Calculated properties

* a shorted capacitor of wurtzite Al0.67Sc0.33N (0001) between Mo(110) electrodes, 8 cation planes thick, ordered alloy with zigzag chains of the rarer cation, bcc Mo strained to fit the film, single domain, with Y in place of all the outermost cations at its top interface, polarized toward the top interface: LDA on r²SCAN+rVV10 geometries (remark: not checked against measurements; an interface reacted) top-contact Schottky barrier for electrons minus that of the stoichiometric contact 0.21 eV
* short-circuited Ru(0001)/wurtzite Al₀.₆₇Sc₀.₃₃N(0001)/Ru(0001) capacitor, 8 cation planes thick, ordered alloy with zigzag chains of the rarer cation, hcp Ru strained to fit the film, abrupt single-domain model, with 2/3 N added for each outermost cation at its top interface, polarized away from the top interface: RPBE on r²SCAN+rVV10 geometries (remark: not checked against measurements) top-contact Schottky barrier for electrons minus that of the stoichiometric contact 0.89 eV
* MFM capacitor at V = 0 (film: Pca21 Hf₀.₅Zr₀.₅O₂ (001), both electrodes: W (110)), 8 cation planes thick, ordered alloy, bcc W strained to fit the film, abrupt single-domain model, polarization counted from cubic fluorite, with 1/2 O removed and 1/2 N added for each outermost cation at its top interface, polarized toward the top interface: PBEsol on r²SCAN+rVV10 geometries (remark: not checked against measurements) top-contact Schottky barrier for electrons minus that of the stoichiometric contact -0.69 eV
* MFM capacitor at V = 0 (film: Pca21 ZrO₂ (001), both electrodes: Mo (110)), 8 cation planes thick, bcc Mo strained to fit the film, abrupt single-domain model, polarization counted from cubic fluorite, with 1/2 O removed for each outermost cation at its top interface, polarized away from the top interface: RPBE on r²SCAN+rVV10 geometries (remark: not checked against measurements) top-contact Schottky barrier for electrons minus that of the stoichiometric contact -0.06 eV
* MFM capacitor at V = 0 (film: Pca21 Hf₀.₅Zr₀.₅O₂ (001), both electrodes: TiN (111) with Ti termination), 8 cation planes thick, ordered alloy, rock-salt TiN strained to fit the film, abrupt single-domain model, polarization counted from cubic fluorite, with 1/2 O removed and 1/2 N added for each outermost cation at its top interface, polarized toward the top interface: TASK on r²SCAN+rVV10 geometries (remark: not checked against measurements; the film became distorted at an interface; the reference film became distorted at an interface) top-contact Schottky barrier for electrons minus that of the stoichiometric contact 0.24 eV
* MFM capacitor at V = 0 (film: Pca21 Hf₀.₅Zr₀.₅O₂ (001), both electrodes: Mo (110)), 8 cation planes thick, ordered alloy, bcc Mo strained to fit the film, abrupt single-domain model, polarization counted from cubic fluorite, with Hf in place of all the outermost cations at its top interface, polarized away from the top interface: r²SCAN+rVV10 (remark: not checked against measurements) top-contact Schottky barrier for electrons minus that of the stoichiometric contact -0.03 eV
* a shorted capacitor of polar (Pca21) Hf0.5Zr0.5O2 (001) between Si-ended CoSi2(001) electrodes, 8 cation planes thick, ordered alloy, fluorite-type CoSi2 strained to fit the film, abrupt single-domain model, polarization counted from cubic fluorite, with 1/2 O removed and 1/2 F added for each outermost cation at its top interface, polarized toward the top interface: LDA on r²SCAN+rVV10 geometries (remark: not checked against measurements; the electrode is strained by up to 5.1%) top-contact Schottky barrier for electrons minus that of the stoichiometric contact 0.31 eV
* a shorted capacitor of polar (Pca21) Hf0.5Zr0.5O2 (001) between O-ended IrO2(100) electrodes, 8 cation planes thick, ordered alloy, rutile IrO2 strained to fit the film, abrupt single-domain model, polarization counted from cubic fluorite, with 1/2 O added for each outermost cation at its top interface, polarized toward the top interface: PBEsol on r²SCAN+rVV10 geometries (remark: not checked against measurements; an electrode reconstructed; the reference film became distorted at an interface) top-contact Schottky barrier for electrons minus that of the stoichiometric contact 2.45 eV